1. CuPt$_{3}$Y$_{2}$ (P6$_{3}$/mmc, hexagonal): r2SCAN meta-GGA bulk modulus B 156 GPa
2. Al$_{3}$Tl$_{5}$Se$_{8}$ (P$\bar{4}$2m, tetragonal): r2SCAN+rVV10 magnetization M 0.00 μB/atom
3. InLuO$_{3}$ (Ibca, orthorhombic): HSE06 hybrid DFT calculated band gap E$_{g}$ 3.65 eV
4. MgCd3Se4 (P-43m): the study of doping limits (r2SCAN, against HSE06's band edges) n-type doping limit below the conduction band minimum -0.76 eV, lowest Fermi level attainable by p-type doping, referenced to the VBM 0.08 eV
5. NdSmTe3 (Pnma), (101) surface: r2SCAN+rVV10 γ$_{surf}$ 0.65 J m-2
6. Sc$_{3}$Sb$_{2}$Se (010) surface (Immm, orthorhombic): r2SCAN meta-GGA γ$_{surf}$ 0.54 J m-2
7. Sm2Te3 (Pnma): r2SCAN meta-GGA D$_{calc}$ 7.08 g/cm3, ΔE vs. competing phases -59 meV per atom [measured: density = 7.31 g/cm³ (orthorhombic)]
8. Bf-titanium monoboride: r2SCAN meta-GGA ΔH$_{f}$ -0.89 eV/atom [measured: TiB (Pnma): formation enthalpy = -160 kJ/mol (298 K)]
9. orthorhombic manganese germanium nitride, S$_{\mathrm{i}}$: r2SCAN meta-GGA binding energy of an extra sulfur atom to the host lattice -3.37 eV, partial atomic volume of a single added S atom 19.1 Å³, net spin moment change of the simulation cell after inserting one sulfur atom 0.00 Bohr magnetons
10. Ti$_{8}$BePb$_{7}$O$_{24}$ (Pm, monoclinic): r2SCAN meta-GGA Debye average elastic wave velocity (v$_{m}$) 2.59 km/s, max. P-wave velocity V$_{P}$ over all directions 6.01 km/s, minimum sound velocity over all directions 1.46 km/s, Z$_{ac}$ (polycrystalline) 29.9 MRayl, Cahill–Watson–Pohl κ$_{L}$,min at T = 300 K 0.85 W/mK
11. beta-NaFeO2-type magnesium silicon nitride: r2SCAN meta-GGA average volume per atom 10.6 A^3/atom
12. Mn$_{2}$CaGe$_{2}$ (001) surface (I4/mmm, tetragonal): r2SCAN meta-GGA γ$_{surf}$ 1.18 J m-2
13. NbCuTl$_{2}$S$_{4}$ (Fddd, orthorhombic): HSE06 hybrid DFT calculated minimum direct energy gap 2.66 eV, calculated SOC-corrected band gap 2.40 eV
14. ZnMg$_{2}$As$_{2}$ (P3m1, trigonal): r2SCAN+rVV10 conduction-band effective mass 0.23 m₀
15. ZnHf$_{2}$N (130) surface (Cmcm, orthorhombic): r2SCAN meta-GGA γ$_{surf}$ 1.95 J m-2
16. Ho$_{2}$PbTe$_{4}$ (001) surface (P2/m, monoclinic): r2SCAN meta-GGA (remark: 4f levels left out) ionization potential 4.52 eV